Calculated properties

| Compound | Symmetry | Case | Functional | Remark | Result |
|---|---|---|---|---|---|
| triclinic Zr11VO24 | P1, triclinic | - | r2SCAN+U | - | density 5.67 g/cm³; energy above the convex hull of competing phases 20 meV/atom |
| rhombohedral Gd3InO6 | R-3, rhombohedral | - | Boltzmann equation in r2SCAN | - | relative coherence contribution to the lattice thermal conductivity at 300 K (BTE, r2SCAN) 4.21 %; average phonon broadening relative to mode frequency at 300 K from the BTE with the r2SCAN functional 1.73 % |
| rhombohedral BaPbHf2(BO3)4 | R32, rhombohedral | - | r2SCAN meta-GGA | - | κ_ph,a (300 K, r2SCAN BTE) 1.92 W/m-K; phonon thermal conductivity along b at 300 K from r²SCAN Boltzmann transport calculations 1.92 W/m-K; r2SCAN BTE lattice thermal conductivity along c at 300 K 1.61 W/m-K; phonon mean free path at which the normalized cumulative κ_L reaches 0.5 (BTE with r2SCAN, T = 300 K) 7.4 nm; lattice contribution to the thermal conductivity at 300 K (directional average, single isotope per element, r2SCAN + BTE) 1.84 W/m-K; fractional four-phonon contribution to the inverse lifetime of heat-carrying phonons at 300 K from Boltzmann transport theory at the r2SCAN level 20.4 % |
| trigonal Pt2CuSn2 | P-3m1, trigonal | - | r2SCAN+rVV10 | - | B_0 138 GPa |
| zavaritskite (bismuthyl fluoride) | - | - | r2SCAN meta-GGA | - | formation energy from the elements -1.9 eV per atom |
| orthorhombic YZrRh | Pnma, orthorhombic | - | DFT (PBEsol) | - | atomic volume 22 Å³/atom |
| monoclinic BiCu2O4 | C2/c, monoclinic | - | r2SCAN+U | - | density 8.19 g/cm³ |
| tetragonal PrHg6 | P4/mmm, tetragonal | (100) slab | r2SCAN meta-GGA | - | surface energy 0.5 J/m^2 |
| monoclinic Bi2AsS2 | C2/m, monoclinic | - | r2SCAN+rVV10 | - | density 7.17 g/cm³; energy above the convex hull of competing phases 15 meV/atom; cohesive energy 3.14 eV per atom |
| Zn2SiO4 | I-42d | temperature: 300 | r2SCAN meta-GGA | - | r2SCAN BTE lattice thermal conductivity along c at 300 K 11.00 W/m-K; ratio of lattice thermal conductivity to coefficient of linear thermal expansion at 300 K (r2SCAN) 4.61 MW/m |
| hexagonal Tc4Os4CN | P-6m2, hexagonal | - | r2SCAN meta-GGA | - | density 15.90 g/cm³; energy above the convex hull of competing phases 24 meV/atom; cohesive energy 7.09 eV per atom; total DOS at the Fermi energy 0.45 per eV per atom |
| orthorhombic Be3SiS5 | C2221, orthorhombic | - | r2SCAN+rVV10 | - | magnetization M 0.0 Bohr magnetons per atom |
| monoclinic Li5Ag3Ti4O12 | C2/m, monoclinic | - | HSE06 hybrid DFT | without LO-TO splitting | highest optical phonon frequency at Γ 748 cm^-1 |
| FeCoNiGa | F-43m | double counting: fixed, bands: r2scan, kelvin: 600 | r2SCAN+DMFT at 600 K with a fixed double counting | - | relative change in resistivity for a tenfold reduction in the assumed scattering rate 5 %; DMFT power factor in the paramagnetic state at 600 K 4.0 μW/(cm K²); κ_el (DMFT, PM phase, T = 600 K) 9.8 W/m-K |
| orthorhombic Zr3GaO | Cmcm, orthorhombic | (010) slab | r2SCAN meta-GGA | - | E_vac − E_F 3.5 eV |
| rhombohedral CdGeTe2 | R3m, rhombohedral | - | r2SCAN+rVV10 | - | shear modulus of elasticity 8 GPa; Young's modulus 20 GPa |
| trigonal YCu3Sc2S6 | P31m, trigonal | - | r2SCAN meta-GGA | - | atomic volume 19 Å³/atom |
| SmPd4Ag5 | P4/mmm | - | r2SCAN meta-GGA | - | atomic volume 17 Å³/atom |
| monoclinic Na14Cu7Ti5Sn2O28 | C2/m, monoclinic | - | r2SCAN+U | - | shear modulus of elasticity 66 GPa; Young's modulus 165 GPa |
| monoclinic Ag2ZnSiO4 | Pc, monoclinic | - | r2SCAN meta-GGA | - | formation energy from the elements -1.6 eV per atom |
| hexagonal Mo2Zn3Ga | P63/mmc, hexagonal | (11-20) slab | r2SCAN meta-GGA | - | E_vac − E_F 4.3 eV |
| calcite-type gallium orthoborate | - | temperature: 300 | Boltzmann equation in r2SCAN | - | r2SCAN BTE lattice thermal conductivity at 300 K, averaged over x, y and z 17.12 W/m-K; lattice thermal conductivity along the least conductive direction at 300 K (r2SCAN) 16.9 W/m-K; ratio of largest to smallest principal lattice thermal conductivity at 300 K from the phonon Boltzmann equation at the r²SCAN level 1.04; average phonon broadening relative to mode frequency at 300 K from the BTE with the r2SCAN functional 1.09 %; relative coherence contribution to the lattice thermal conductivity at 300 K (BTE, r2SCAN) 2.10 % |
| LiBe2AlGe4S8Cl8 | P1 | - | HSE06 hybrid DFT | - | computed min. direct gap 4.04 eV |
| Ho13Cr5Sb6O42 | C2/m | - | r2SCAN+U | - | density 7.92 g/cm³; energy above the convex hull of competing phases 4 meV/atom |
| TaW2B | I41/amd | (114) surface | r2SCAN meta-GGA | - | surface energy 3.6 J/m^2 |
| Na2PbNiO4 | I212121 | temperature: 300 | Boltzmann equation in PET-OMat, on a structure that the potential relaxed and DFT didn't | - | average phonon thermal conductivity at 300 K from Boltzmann transport with an ML potential 2.96 W/m-K; isotropic average of κ_l at 300 K in the absence of isotopic disorder (MLFF-based Boltzmann transport calculation) 2.96 W/m-K; average phonon broadening relative to mode frequency at 300 K from the BTE with a machine-learning force field 2.88 %; fraction of the scattering of heat-carrying phonons arising from four-phonon (4ph) processes at 300 K in a Boltzmann transport calculation with a machine learning interatomic potential (MLIP) 3.5 %; Λ_50 at 300 K (phonon BTE, MLIP) 45.4 nm |
| skutterudite LaFe3CoSb12 | R-3, rhombohedral | - | r2SCAN meta-GGA | - | magnetization M 0.0 Bohr magnetons per atom |
| orthorhombic ZrSnTe3 | Pnma, orthorhombic | - | HSE06 hybrid DFT | - | magnetization M 0.0 Bohr magnetons per atom |
| monoclinic CdTiSiO5 | C2/c, monoclinic | - | the Bethe-Salpeter equation (on r2SCAN's bands) | - | BSE-calculated electron–hole binding energy of the lowest-lying spin-singlet exciton 0.715 eV; E(first bright exciton) − E(S_1) 16 meV; energy of the first non-dark singlet exciton relative to the lowest singlet 16 meV; total oscillator strength of the lowest bright exciton 1.59 per nm³; first bright exciton's oscillator strength in its most strongly absorbed polarisation 4.8 per nm³; ΔE_ST 167.7 meV |
| tetragonal Li2BaSiTe4 | I-42m, tetragonal | - | r2SCAN+rVV10 | - | computed E_gap 1.0 eV |
| tetragonal Cu2Be7SnTe10 | P-421m, tetragonal | - | r2SCAN meta-GGA | - | formation energy from the elements -0.4 eV per atom |
| NaBa2SrTi2Ta2O12 | P-4m2 | - | r2SCAN meta-GGA | - | atomic volume 13 Å³/atom |